{"formula": "two-atom system of uncharged Na and Te in free space", "case": "CM-frame energies, classical scattering off the repulsive wall of the lowest electronic state found", "xc": "scalar-relativistic Hartree-Fock", "remark": "not checked against measurements; the basis may hold a barely bound electron too tightly", "momentum-transfer cross section (at 3000 eV) [Å²]": 0.516}
{"formula": "low-density a-InGaZnO4 (ρ = 4.75 g/cm³)", "case": "O atom (bonded to 2 Ga and 1 Zn; 3.52 Å from the defect) at an O vacancy (charge +2; the missing O was bonded to 1 In, 1 Ga and 1 Zn; nearest metals In at 2.4 Å, Zn at 2.5 Å, Ga at 3.0 Å, Ga at 3.4 Å and Zn at 3.8 Å)", "xc": "r2SCAN meta-GGA", "remark": "not checked against measurements; a learned potential made the glass; includes a lasting rearrangement of the glass; without the cell's charged background, about 0.2 eV higher per unit of positive charge; with the core hole its sign may differ", "initial-state O 1s binding-energy shift (relative to its element's mean in the defect-free film) [eV]": 0.52, "initial-state O 1s binding-energy shift (relative to the same atom without the defect) [eV]": 0.05}
{"formula": "pseudomorphic Nb overlayer on Al(100)", "xc": "r2SCAN+rVV10", "remark": "this method missed its lab check on wetting", "energy per atom to add monolayer 1 from the unstrained bulk metal (negative if it wets) [eV]": 0.48, "energy per atom to add monolayer 2 from the unstrained bulk metal [eV]": 0.08, "energy per atom to add monolayer 3 from the unstrained bulk metal [eV]": 0.11, "change in surface energy from the first monolayer, against the bulk metal [J/m²]": 0.96, "binding energy per atom of the first monolayer against free atoms (positive if bound) [eV]": 6.28, "energy per atom to bury the first monolayer under the substrate's top layer [eV]": -0.91}
{"formula": "OH adsorbed on diamond(100)-(2×1) with one H on each dimer atom", "case": "coverage 0.99 per nm², reacted: OH2 (with H from the surface, unbound)", "xc": "RPBE-D3//r2SCAN+rVV10", "remark": "not checked against measurements", "reactive adsorption energy from the gas (negative if exothermic) [eV]": -0.98}
{"formula": "bare, unpassivated (100) TiN", "case": "C atom (bonded to 2 H and 2 C; one of 2 alike) of intact adsorbed BuSH, adsorbed at a surface density of 0.86 × 10¹⁴ per cm²", "xc": "r2SCAN ΔSCF on r2SCAN+rVV10 geometries", "remark": "its lab check passed, but had no case like this; the hole is probably overscreened in this small cell", "core-level C 1s binding energy (from the Fermi level, calibrated to one measured line) [eV]": 286.56}
{"formula": "Rh-on-Rh(111) thermal ALD (precursor: Rh(COD)(acac), reactant: N2H4)", "case": "doses: 10 Pa for 2 s then 100 Pa for 10 s, with 5 s purges, acac: acetylacetonate, cod: 1,5-cyclooctadiene", "xc": "a mean-field microkinetic model on optB88-vdW//rev-vdW-DF2 (worse than guessing on published processes)", "remark": "this model missed its lab check; the model has no sink for the precursor's carbon, so any that stays limits growth; self-limited growth", "net Rh growth per cycle (400 °C) [atoms/nm²]": 1.7}
{"formula": "amorphous indium gallium zinc oxide (In:Ga:Zn = 4:1:1 in atomic ratio) with interstitial hydrogen", "case": "EF at the CBM, referenced to ½H2", "xc": "r2SCAN meta-GGA", "remark": "a learned potential made the glass; not checked against measurements; some of its traps are shallow in r2SCAN, and may ionise in a larger cell", "standard deviation over sites of the formation energy (charge -1) [eV]": 0.37}
{"formula": "gaseous InBr2(PMe3)", "case": "name: dibromo(trimethylphosphine)indium", "xc": "ωB97M-V//ωB97X-D3(BJ)", "remark": "not checked against measurements", "adiabatic ionization energy [eV]": 6.22}
{"formula": "CH3CH2CH2CH adsorbate on the Si termination of HfSi(210) (axis convention b < c < a)", "xc": "RPBE//rev-vdW-DF2", "remark": "the same calculation in rev-vdW-DF2 missed its lab check", "formation energy (against CH4(g) and H2(g)) [eV]": 3.45}
{"formula": "Σ41 (338)[1-10] symmetric tilt grain boundary in bcc W", "xc": "LAK + Landauer transport", "remark": "the same calculation in r2SCAN missed its lab check", "specific resistance [fΩ m²]": 1.37, "mean electron reflection probability [%]": 50.5, "Landauer conductance per area [×10¹⁵ S/m²]": 0.3687}
{"formula": "O vacancy with 2 added H atoms near the amorphous Al2O3/amorphous InGaZnO4 interface", "case": "in the amorphous InGaZnO4, 1.6 Å away from interface 2", "xc": "r2SCAN meta-GGA", "remark": "one site in one model; includes a wider rearrangement of the stack; a lower structure may be missing; the passivant doesn't stay bonded at the defect; a nearby site is lower; a lower state of another sort isn't counted; an unsure charge correction; not checked against measurements", "passivation reaction energy (negative if exothermic) exchanging atoms with H2 molecules (Fermi level at mid-gap of amorphous InGaZnO4) [eV]": -2.07}
{"formula": "α-cristobalite SiO2(101) with 4.9 Q³ silanols/nm²", "case": "surface O atom (bonded to H and Si, and to Hf of the adsorbate; level with the adsorbate-free surface's top heavy atom) beside the adsorbed product of the step Hf-O-H* + Sn(NMe2)4 → Hf-O-Sn(NMe2)3* + HNMe2 (earlier: HfCl4 binds at O-H and loses Cl as HCl, then H2O replaces the grafted group's Cl with OH, releasing HCl (three times)), adsorbed at a surface density of 0.61 × 10¹⁴ per cm²", "xc": "r2SCAN ΔSCF on r2SCAN+rVV10 geometries", "remark": "its lab check passed, but had no case like this; the product may have lower forms", "core-level O 1s binding energy (from the vacuum level of the adsorbate-free surface, calibrated to one measured line) [eV]": 539.43, "core-level O 1s binding-energy shift (relative to the substrate's own line) [eV]": 1.46, "initial-state part of the O 1s shift (relative to the substrate's own line) [eV]": 1.32, "final-state (screening) part of the O 1s shift (relative to the substrate's own line) [eV]": 0.14}
{"formula": "c-boron nitride", "case": "Mg atom occupying a B lattice site, q = +1, 2S = 2, no scattering by free electrons or holes", "xc": "PBEsol (partly with r2SCAN force constants) + T-matrix and Boltzmann transport", "remark": "the same calculation in r2SCAN missed its lab check on dopants that give free carriers; the defect's scattering is probably a little low; leaves out scattering by the defect's spin or reorientation; rough, as its spin state depends on the k-points", "lattice thermal conductivity at 300 K (1e17 defects/cm³) [W/(m K)]": 865, "lattice thermal conductivity at 300 K (1e18 defects/cm³) [W/(m K)]": 836, "lattice thermal conductivity at 300 K (1e19 defects/cm³) [W/(m K)]": 686, "lattice thermal conductivity at 300 K (1e20 defects/cm³) [W/(m K)]": 370, "lattice thermal conductivity at 300 K (1e21 defects/cm³) [W/(m K)]": 129}
{"formula": "Al(N(CH3)2)2* + TiF4* → Al(N(CH3)2)2F* + TiF3* on the Al-terminated γ-TiAl(110) surface", "xc": "optB88-vdW//rev-vdW-DF2", "remark": "this method puts whole depositions too far uphill", "reaction energy (each species adsorbed separately) [eV]": 0.36}
{"formula": "B19 MoRh", "sg": "Pmma", "xc": "TASK", "remark": "not checked against measurements; the lattice has imaginary phonons at 295 K in one or more functionals", "Fermi surface area summed over both spins [Å⁻²]": 49.0, "mean Fermi velocity [×10⁵ m/s]": 6.70, "density of states at the Fermi level [states/(eV atom)]": 0.706}
{"formula": "two-atom system of uncharged Fe and Xe in free space", "case": "b = 0 trajectory on the lowest electronic state found, as a function of relative translational energy", "xc": "scalar-relativistic ωB97M-V", "remark": "not checked against measurements", "distance of closest approach (at 1000 eV) [Å]": 0.623, "distance of closest approach (at 3000 eV) [Å]": 0.4475}
{"formula": "o-HfO2 (Pca2₁, polar)", "case": "(111) film, 0% biaxial strain, homogeneous switching with exchange of the polar and spacer layers", "xc": "r2SCAN meta-GGA", "remark": "not checked against measurements", "spontaneous polarization (half the charge switched along c) [μC/cm²]": 52.1}
{"formula": "Al3Li", "sg": "Pm-3m", "case": "interstitial Al, in an open site, not as a dumbbell, lowest such form found", "xc": "r2SCAN + dilute-defect thermodynamics with r2SCAN vibrations", "remark": "not checked against measurements", "log10 of the equilibrium concentration per lattice site at 400 °C (stoichiometric crystal)": -17.0, "log10 of the equilibrium concentration per lattice site at 400 °C (0.2 at.% excess Al)": -17.0, "log10 of the equilibrium concentration per lattice site at 400 °C (0.2 at.% excess Li)": -17.0}
{"formula": "bare Ir(111)", "case": "etch step SF6(g) → 3 F (each on 1 Ir) + SF3 (near the surface, with no covalent bond to it), where the SF3 is held as a cation (SF6 breaking its S-F bond), 1.02 nm² cell", "xc": "transition-state theory on r2SCAN+rVV10", "remark": "not checked against measurements; a structure isn't fully relaxed", "log10 of the rate of crossing the barrier in s⁻¹ (from the gas at 1 Torr, per free site, 25 °C)": -4.3, "log10 of the rate of crossing the barrier in s⁻¹ (from the gas at 1 Torr, per free site, 250 °C)": -0.6, "log10 of the rate of crossing the barrier in s⁻¹ (from the gas at 1 Torr, per free site, 600 °C)": 1.6, "log10 of the rate constant of crossing the barrier in s⁻¹ (from the adsorbed state, 25 °C)": 1.2, "log10 of the rate constant of crossing the barrier in s⁻¹ (from the adsorbed state, 250 °C)": 6.7, "log10 of the rate constant of crossing the barrier in s⁻¹ (from the adsorbed state, 600 °C)": 9.8}
{"formula": "bare Mo(110) slab", "case": "reaction Mo(CO)6 → Mo(CO)5* + CO* at a full inhibitor layer of butyl(dimethylamino)dimethylsilane (bound by SiMe2(nBu)(NMe2) → SiC8H20N* + ½ H2; 2.0 per nm²), less one molecule per cell,, supercell area 1.54 nm², p_gas = 10 Pa", "xc": "transition-state theory on optB88-vdW//r2SCAN+rVV10", "remark": "not checked against measurements; with estimated vibrations", "log10 of the net rate per site in s⁻¹, ignoring competing reactions (150 °C)": 4.2, "log10 of the net rate per site in s⁻¹, ignoring competing reactions (250 °C)": 4.2, "log10 of the net rate per site in s⁻¹, ignoring competing reactions (350 °C)": 4.1}
{"formula": "zinc blende AlN with Cr on 16.7% of the cation sites", "case": "stress-free, one quasi-random Al40Cr8N48 cell", "xc": "r2SCAN+rVV10", "volume per cation site [Å³]": 21.11, "net spin moment of the cell (from a start with parallel spins) [μB]": 24}
{"formula": "YRh2Si2", "sg": "I4/mmm", "case": "after r2SCAN structural relaxation", "xc": "LAK", "product ρλ of resistivity and mean free path (constant mean free path, along a) [×10⁻¹⁶ Ω m²]": 19.7, "product ρλ of resistivity and mean free path (constant mean free path, along c) [×10⁻¹⁶ Ω m²]": 11.4, "product ρλ of resistivity and mean free path (constant mean free path, from the conductivity's mean over directions) [×10⁻¹⁶ Ω m²]": 15.8}
{"formula": "nitrogen-containing GeO2 on the (001) surface of germanium", "case": "O atom (bonded to 2 Ge at 1.75 to 1.76 Å with an angle of 120°; 5.0 Å into the amorphous GeO2 from the interface) in a stack", "xc": "HSE06 hybrid DFT", "remark": "one small model of the interface", "intrinsic-atomic-orbital (IAO) charge of O (ground state) [e]": -0.84}
{"formula": "two-atom system of uncharged In and Hf in free space", "case": "CM-frame energies, classical scattering off the repulsive wall of the lowest electronic state found", "xc": "scalar-relativistic Hartree-Fock", "remark": "not checked against measurements", "momentum-transfer cross section (at 100 eV) [Å²]": 5.51, "momentum-transfer cross section (at 300 eV) [Å²]": 3.49, "momentum-transfer cross section (at 1000 eV) [Å²]": 2.01, "momentum-transfer cross section (at 3000 eV) [Å²]": 1.13}
{"formula": "surface reaction SiI2CH2CHCH2* → SiICH2CHCH2* + I* on the Si-terminated MnP-type RhSi(011) surface (axes b < a < c)", "xc": "harmonic transition-state theory on r2SCAN+rVV10//rev-vdW-DF2", "remark": "the same calculation in rev-vdW-DF2 missed its lab check on barriers; no saddle, as the path falls straight to the products", "log10 of the forward rate constant in s⁻¹ (200 °C)": 11.2, "log10 of the forward rate constant in s⁻¹ (300 °C)": 11.5, "log10 of the forward rate constant in s⁻¹ (400 °C)": 11.7, "log10 of the backward rate constant in s⁻¹ (300 °C, per site at unit coverages)": 8.3}
{"formula": "gas-phase reaction GeI4 + HF → GeFI3 + HI", "xc": "transition-state theory on ωB97M(2)//PBE0-D3(BJ)", "remark": "not checked against measurements; the barrier from the reactants' complex may be much higher", "log10 of the rate per molecule in s⁻¹ under 100 Pa of the co-reactant (200 °C)": -11.1, "log10 of the rate per molecule in s⁻¹ under 100 Pa of the co-reactant (300 °C)": -8.6, "log10 of the rate per molecule in s⁻¹ under 100 Pa of the co-reactant (400 °C)": -6.8}
{"formula": "dissociative electron ionisation of an isolated SiO2 molecule giving neutral SiO, O⁺ and 2 outgoing electrons", "xc": "ωB97M-V//ωB97X-D3(BJ)", "remark": "not checked against measurements", "thermochemical threshold energy at 0 K [eV]": 18.03}
{"formula": "180° (10-10) domain wall in wurtzite GaN containing a V_Ga–O_N defect complex", "case": "zigzag polarity-inversion boundary IDB*, defect charge -2, crystal coordinates (0.333, 0.667, 0) and (0.333, 0.667, -0.5) on the nonpolar parent's axes, one defect per 99 Å² of interface", "xc": "r2SCAN+rVV10", "shortest bond of O (at its best place at the wall) [Å]": 1.90, "Bader charge of O (at its best place at the wall) [e]": -1.34, "shortest bond of O (in its preferred domain) [Å]": 1.89, "Bader charge of O (in its preferred domain) [e]": -1.33}
{"formula": "reactant complex of the gas-phase abstraction Ru(dmbd)(CO)3 + NH2 → Ru(CH3C(CH2)C(CH2)CH2)(CO)3 + NH3", "case": "doublet; dmbd: 2,3-dimethylbutadiene", "xc": "r2SCAN-D4//ωB97X-D3(BJ)", "remark": "not checked against measurements", "enthalpy at 298 K relative to the separated reactants [kJ/mol]": -14.6}
{"formula": "an isolated pair of neutral Na and Ca atoms", "case": "lowest electronic state found, relative to the separate atoms", "xc": "scalar-relativistic CCSD(T)", "remark": "not checked against measurements", "interaction energy (0.9 Å apart) [eV]": 88.55, "interaction energy (1 Å apart) [eV]": 63.22, "interaction energy (1.1 Å apart) [eV]": 44.87, "interaction energy (1.2 Å apart) [eV]": 31.50, "interaction energy (1.3 Å apart) [eV]": 22.09, "interaction energy (1.4 Å apart) [eV]": 15.69}
{"formula": "Hf2Ge", "sg": "I4/mcm", "case": "r2SCAN structure", "xc": "HSE06 hybrid DFT", "ballistic conductance per area (across the (001) plane) [×10¹⁵ S/m²]": 0.527, "ballistic conductance per area (across the (100) plane) [×10¹⁵ S/m²]": 0.262, "ballistic conductance per area (across the (110) plane) [×10¹⁵ S/m²]": 0.261, "ballistic conductance per area (across the (101) plane) [×10¹⁵ S/m²]": 0.461, "ballistic conductance per area (across the (111) plane) [×10¹⁵ S/m²]": 0.422}
{"formula": "WC (tungsten carbide)", "sg": "P-6m2", "case": "vacancy-mediated migration of Ag, substituting for C, as a complex with a vacant C site", "xc": "PBEsol on r2SCAN geometries", "remark": "not checked against measurements; an upper bound; activation energies built on it missed their lab check", "migration barrier (within the (001) plane) [eV]": 3.47, "upper bound on the migration barrier (in all three dimensions) [eV]": 5.10, "top of the highest hop in which the guest moves (above the lowest guest-vacancy pair) [eV]": 1.63}